compound	symmetry	case	functional	remark	result
tetragonal BeAg2GeS4	#82	conduction electrons	r²SCAN+SOC	-	thermoelectric power at 300 K and a carrier density of 1e+18 cm⁻³ -314 uV/K; thermoelectric power at 300 K and a carrier density of 1e+19 cm⁻³ -139 uV/K; thermoelectric power at 300 K and a carrier density of 1e+20 cm⁻³ -74 uV/K; thermoelectric power at 300 K and a carrier density of 1e+21 cm⁻³ -31 uV/K
monoclinic Ge2TeS2	#9	conduction electrons	r²SCAN+SOC	-	thermoelectric power at 300 K and a carrier density of 1e+18 cm⁻³ -562 uV/K; thermoelectric power at 300 K and a carrier density of 1e+19 cm⁻³ -367 uV/K; thermoelectric power at 300 K and a carrier density of 1e+20 cm⁻³ -196 uV/K; thermoelectric power at 300 K and a carrier density of 1e+21 cm⁻³ -69 uV/K
cubic BiPtHo	#216	conduction electrons	r²SCAN+SOC	The undoped crystal's own electrons and holes change the coefficient by 10 μV/K or more up to 10¹⁹ per cm³ at 300 K, up to 10²⁰ at 600 K and up to 10²⁰ at 900 K, and the second set's often at heavier doping and lower temperature too. Those values hang on the overlap, and on giving electrons and holes the same relaxation time. In the DFT code and without spin-orbit coupling, HSE06 gives these bands no gap	thermoelectric power at 300 K and a carrier density of 1e+18 cm⁻³ -65 uV/K; thermoelectric power at 300 K and a carrier density of 1e+19 cm⁻³ -74 uV/K; thermoelectric power at 300 K and a carrier density of 1e+20 cm⁻³ -72 uV/K; thermoelectric power at 300 K and a carrier density of 1e+21 cm⁻³ -31 uV/K
triclinic SnCu2BaSeS3	#1	conduction electrons	HSE06+SOC	-	thermoelectric power at 300 K and a carrier density of 1e+18 cm⁻³ -351 uV/K; thermoelectric power at 300 K and a carrier density of 1e+19 cm⁻³ -166 uV/K; thermoelectric power at 300 K and a carrier density of 1e+20 cm⁻³ -49 uV/K; thermoelectric power at 300 K and a carrier density of 1e+21 cm⁻³ -28 uV/K
tetragonal BiBa5SbO2	#123	conduction electrons	r²SCAN+SOC	The undoped crystal's own electrons and holes change the coefficient by 10 μV/K or more up to 10¹⁸ per cm³ at 600 K and up to 10¹⁹ at 900 K, and the second set's often at heavier doping and lower temperature too. Those values hang on the gap, and on giving electrons and holes the same relaxation time. r2SCAN usually makes a gap too narrow. HSE06 gives these bands a gap of 0.52 eV	thermoelectric power at 300 K and a carrier density of 1e+18 cm⁻³ -329 uV/K; thermoelectric power at 300 K and a carrier density of 1e+19 cm⁻³ -153 uV/K; thermoelectric power at 300 K and a carrier density of 1e+20 cm⁻³ -48 uV/K
stibnite Sb2S3	Pnma	electrons	HSE06+SOC	-	thermoelectric power at 300 K and a carrier density of 1e+18 cm⁻³ -525 uV/K; thermoelectric power at 300 K and a carrier density of 1e+19 cm⁻³ -329 uV/K; thermoelectric power at 300 K and a carrier density of 1e+20 cm⁻³ -146 uV/K; thermoelectric power at 300 K and a carrier density of 1e+21 cm⁻³ -18 uV/K
monoclinic AlSO4F	#15	holes in the valence band	HSE06+SOC	-	thermoelectric power at 300 K and a carrier density of 1e+18 cm⁻³ 674 uV/K; thermoelectric power at 300 K and a carrier density of 1e+19 cm⁻³ 476 uV/K; thermoelectric power at 300 K and a carrier density of 1e+20 cm⁻³ 285 uV/K; thermoelectric power at 300 K and a carrier density of 1e+21 cm⁻³ 135 uV/K
triclinic ZrHf7O16	#1	holes in the valence band	HSE06+SOC	-	thermoelectric power at 300 K and a carrier density of 1e+18 cm⁻³ 630 uV/K; thermoelectric power at 300 K and a carrier density of 1e+19 cm⁻³ 433 uV/K; thermoelectric power at 300 K and a carrier density of 1e+20 cm⁻³ 247 uV/K; thermoelectric power at 300 K and a carrier density of 1e+21 cm⁻³ 112 uV/K
YInSe2	R-3m	holes	r²SCAN+SOC	The undoped crystal's own electrons and holes change the coefficient by 10 μV/K or more up to 10¹⁸ per cm³ at 900 K, and the second set's often at heavier doping and lower temperature too. Those values hang on the gap, and on giving electrons and holes the same relaxation time. r2SCAN usually makes a gap too narrow. HSE06 gives these bands a gap of 1.15 eV	thermoelectric power at 300 K and a carrier density of 1e+18 cm⁻³ 318 uV/K; thermoelectric power at 300 K and a carrier density of 1e+19 cm⁻³ 140 uV/K; thermoelectric power at 300 K and a carrier density of 1e+20 cm⁻³ 39 uV/K
MgAgSb	F-43m	electrons	r²SCAN+SOC	The undoped crystal's own electrons and holes change the coefficient by 10 μV/K or more up to 10²¹ per cm³ at 300 K, up to 10²¹ at 600 K and up to 10²¹ at 900 K, and the second set's often at heavier doping and lower temperature too. Those values hang on the overlap, and on giving electrons and holes the same relaxation time. r2SCAN can close a real gap. HSE06 gives these bands no gap	thermoelectric power at 300 K and a carrier density of 1e+18 cm⁻³ 0 uV/K; thermoelectric power at 300 K and a carrier density of 1e+19 cm⁻³ 0 uV/K; thermoelectric power at 300 K and a carrier density of 1e+20 cm⁻³ -1 uV/K; thermoelectric power at 300 K and a carrier density of 1e+21 cm⁻³ -8 uV/K
monoclinic silver sulfite (Ag2SO3)	#14	holes in the valence band	HSE06+SOC	-	thermoelectric power at 300 K and a carrier density of 1e+18 cm⁻³ 623 uV/K; thermoelectric power at 300 K and a carrier density of 1e+19 cm⁻³ 425 uV/K; thermoelectric power at 300 K and a carrier density of 1e+20 cm⁻³ 232 uV/K; thermoelectric power at 300 K and a carrier density of 1e+21 cm⁻³ 72 uV/K
orthorhombic Zn2MgS3	#36	holes in the valence band	r²SCAN+SOC	-	thermoelectric power at 300 K and a carrier density of 1e+18 cm⁻³ 599 uV/K; thermoelectric power at 300 K and a carrier density of 1e+19 cm⁻³ 402 uV/K; thermoelectric power at 300 K and a carrier density of 1e+20 cm⁻³ 219 uV/K; thermoelectric power at 300 K and a carrier density of 1e+21 cm⁻³ 80 uV/K
tetragonal rubidium tetrafluoroaluminate (RbAlF4)	#127	conduction electrons	HSE06+SOC	-	thermoelectric power at 300 K and a carrier density of 1e+18 cm⁻³ -403 uV/K; thermoelectric power at 300 K and a carrier density of 1e+19 cm⁻³ -212 uV/K; thermoelectric power at 300 K and a carrier density of 1e+20 cm⁻³ -68 uV/K
tetragonal Ca2Sr2P2O	#139	conduction electrons	r²SCAN+SOC	-	thermoelectric power at 300 K and a carrier density of 1e+18 cm⁻³ -362 uV/K; thermoelectric power at 300 K and a carrier density of 1e+19 cm⁻³ -177 uV/K; thermoelectric power at 300 K and a carrier density of 1e+20 cm⁻³ -53 uV/K
BaCaGe	Pnma	electrons	HSE06+SOC	-	thermoelectric power at 300 K and a carrier density of 1e+18 cm⁻³ -370 uV/K; thermoelectric power at 300 K and a carrier density of 1e+19 cm⁻³ -182 uV/K; thermoelectric power at 300 K and a carrier density of 1e+20 cm⁻³ -58 uV/K; thermoelectric power at 300 K and a carrier density of 1e+21 cm⁻³ -26 uV/K
triclinic Zr3Lu4O12	#1	conduction electrons	HSE06+SOC	-	thermoelectric power at 300 K and a carrier density of 1e+18 cm⁻³ -675 uV/K; thermoelectric power at 300 K and a carrier density of 1e+19 cm⁻³ -477 uV/K; thermoelectric power at 300 K and a carrier density of 1e+20 cm⁻³ -283 uV/K; thermoelectric power at 300 K and a carrier density of 1e+21 cm⁻³ -113 uV/K